[r2SCAN] KBa3Ge4 in P2/m: density ρ = 4.70 g/cc, energy relative to competing phases = 22 meV atom⁻¹, crystal binding energy relative to isolated atoms = 3.40 eV/atom, density of states at the Fermi energy = 0.31 per eV per atom
[r²SCAN+rVV10] Sr3(BO3)2 in R-3c: density ρ = 4.33 g/cc, energy relative to competing phases = -87 meV atom⁻¹, crystal binding energy relative to isolated atoms = 6.38 eV/atom
[r²SCAN+rVV10] BaBiS2F in P21/m: density ρ = 5.71 g/cc, crystal binding energy relative to isolated atoms = 4.37 eV/atom
[r2SCAN] KSb(PO₄)₂ in R3̄: density ρ = 3.47 g/cc, energy relative to competing phases = -22 meV atom⁻¹, crystal binding energy relative to isolated atoms = 4.92 eV/atom
[r2SCAN] La₂SnPo in P6₃/mmc, NM calculation: density ρ = 6.72 g/cc, crystal binding energy relative to isolated atoms = 4.58 eV/atom, density of states at the Fermi energy = 0.076 per eV per atom
[r²SCAN+rVV10] Na2TaNbO6 in R3: density ρ = 5.87 g/cc, energy relative to competing phases = 4 meV atom⁻¹, crystal binding energy relative to isolated atoms = 6.30 eV/atom
[r2SCAN] NaBaCoH₆ (sodium barium cobalt hydride) in P4/nmm: density ρ = 3.47 g/cc, energy relative to competing phases = 33 meV atom⁻¹, crystal binding energy relative to isolated atoms = 2.85 eV/atom
[r2SCAN] Rb₂Mg₄P₃ (rubidium magnesium phosphide) in P3̄m1: density ρ = 2.25 g/cc, energy relative to competing phases = 76 meV atom⁻¹, crystal binding energy relative to isolated atoms = 2.73 eV/atom, density of states at the Fermi energy = 0.19 per eV per atom
[r²SCAN+D4] CuHgSeCl in Pbam: density ρ = 6.71 g/cc, energy relative to competing phases = 17 meV atom⁻¹ [experiment: CuHgSeCl (orthorhombic): density = 6.67 g/cm³ (X-ray density from lattice parameters, X-ray diffraction)]
[r2SCAN] IrAl4Ge in I4/mcm: density ρ = 6.18 g/cc, crystal binding energy relative to isolated atoms = 4.53 eV/atom, density of states at the Fermi energy = 0.274 per eV per atom
[PBEsol] Nb₉C₈ (niobium carbide) in P3̄1m: density ρ = 7.83 g/cc, density of states at the Fermi energy = 0.43 per eV per atom
[r2SCAN] BaSr₃Cu₈O₁₆ (barium strontium copper oxide) in Pmmm: density ρ = 4.81 g/cc, energy relative to competing phases = 13 meV atom⁻¹, crystal binding energy relative to isolated atoms = 4.45 eV/atom